Calculated properties

compound; symmetry; theory; remark; effective mass of electrons [mₑ]
RbKAuP; Ama2; hybrid DFT (HSE06); -; 0.35
Mg2SnPbPAs3; P1; DFT (r2SCAN); -; 0.08
KGaSe2; I-42d; DFT (r2SCAN); -; 0.32
Ca3VO4; Cmmm; r2SCAN-L; "not the ground state; doubtful"; 0.62
LaTeF; P4/nmm; DFT (r2SCAN); -; 0.44
Cs3Rb3Zn2HgTe3; Imm2; DFT (r2SCAN); doubtful; 0.38
BaSrMgAs2; Cm; DFT (r2SCAN); doubtful; 0.40
Na3PSe3S; R3m; PBEsol+SOC; -; 0.58
AgAlSnS4; I-4; BEEF-vdW; -; 0.28
HgPbS; Pmn21; DFT (r2SCAN); -; 0.35
Sr2ZnO3; Immm; DFT (LDA); -; 0.59
Li2AlCoO4; P2/m; N12; -; 1.54
Mg2Nb2O7; C2/m; DFT (r2SCAN); -; 2.01
cubic Cs2AgBiCl6; -; DFT (LDA); -; 0.35
RbRhS2; R3m; vdW-DF2; -; 0.48
CsKWO2F4; Cm; SCAN+rVV10; doubtful; 6.13
InFeF6; P-1; r2SCAN+rVV10; doubtful; 8.52
Y2Sc2GaN5; Immm; DFT (PBEsol); -; 0.29
In2SrCl2Br2; C2/m; DFT (LDA); -; 0.56
CaCuN; P42/mmc; DFT (r2SCAN); -; 0.17
Hf3Zr2S6Se4; P3m1; r2SCAN+D3(BJ); -; 0.76
MoSiGe; P3212; HISS; -; 0.45
InGa2Al3Se3S3; P31m; TASK; -; 0.61
NaAsSe2; R-3m; DFT (PBEsol); -; 0.14